| Crystal | Space group | Functional | Result | expt. |
|---|---|---|---|---|
| Zr2CuSb3 | P-4m2 | r2SCAN | crystal density 7.63 g/cc; energy relative to the most stable decomposition products 65 meV atom⁻¹; energy of cohesion 4.35 eV/atom; density of states at the Fermi energy 0.45 per eV per atom | - |
| tetragonal HgZnGeS4 | #82 | r2SCAN | crystal density 4.92 g/cc; energy relative to the most stable decomposition products 29 meV atom⁻¹; energy of cohesion 2.99 eV/atom | - |
| MnAg20Au15 | Pmm2 | r2SCAN | crystal density 13.75 g/cc; energy relative to the most stable decomposition products 24 meV atom⁻¹; energy of cohesion 3.18 eV/atom; density of states at the Fermi energy 0.25 per eV per atom | - |
| rhombohedral Sc2O | #166 | r2SCAN+rVV10 | crystal density 3.80 g/cc; energy of cohesion 5.85 eV/atom; density of states at the Fermi energy 0.789 per eV per atom | - |
| MgGeTeO6 | P-31c | r2SCAN | crystal density 5.47 g/cc; energy relative to the most stable decomposition products -3 meV atom⁻¹; energy of cohesion 4.56 eV/atom | - |
| monoclinic TeSe2O6 | #14 | r2SCAN+rVV10 | crystal density 4.44 g/cc; energy relative to the most stable decomposition products 78 meV atom⁻¹; energy of cohesion 3.56 eV/atom | - |
| orthorhombic Hf2CuSi4 | #63 | r2SCAN | crystal density 8.15 g/cc; energy relative to the most stable decomposition products 3 meV atom⁻¹; energy of cohesion 5.56 eV/atom; density of states at the Fermi energy 0.25 per eV per atom | - |
| triclinic CsHg | #2 | r2SCAN+rVV10 | crystal density 6.07 g/cc; energy relative to the most stable decomposition products -23 meV atom⁻¹; energy of cohesion 1.00 eV/atom; density of states at the Fermi energy 0.76 per eV per atom | density 5.91 g/cm³ (KHg type, triclinic) |
| tetragonal Sr3Sc2O5Br2 | #139 | r2SCAN | crystal density 4.59 g/cc; energy relative to the most stable decomposition products 1 meV atom⁻¹; energy of cohesion 5.78 eV/atom | - |
| monoclinic GdTa3O9 | #15 | r2SCAN+rVV10 | crystal density 5.35 g/cc; energy relative to the most stable decomposition products 302 meV atom⁻¹; energy of cohesion 7.26 eV/atom | - |
| monoclinic Cs7NaPd4I24 | #8 | HSEsol | crystal density 5.09 g/cc; energy relative to the most stable decomposition products 16 meV atom⁻¹ | - |
| orthorhombic Ca2In | #62 | r2SCAN+rVV10 | crystal density 3.41 g/cc; energy relative to the most stable decomposition products 0 meV atom⁻¹; energy of cohesion 2.82 eV/atom; density of states at the Fermi energy 0.65 per eV per atom | - |
| orthorhombic SnGe2O6 | #60 | r2SCAN+rVV10 | crystal density 6.70 g/cc; energy of cohesion 5.07 eV/atom | - |
| Cu2MgSnS4 | I-4 | r2SCAN | crystal density 4.02 g/cc; energy relative to the most stable decomposition products 20 meV atom⁻¹; energy of cohesion 3.79 eV/atom | - |
| Hg2CdTeS2 | Cmc21 | r2SCAN+rVV10 | crystal density 6.92 g/cc; energy relative to the most stable decomposition products 70 meV atom⁻¹; energy of cohesion 2.22 eV/atom | - |
| rhombohedral K3Au3Sb2 | #166 | r2SCAN+rVV10 | crystal density 6.71 g/cc; energy relative to the most stable decomposition products -31 meV atom⁻¹; energy of cohesion 2.98 eV/atom | - |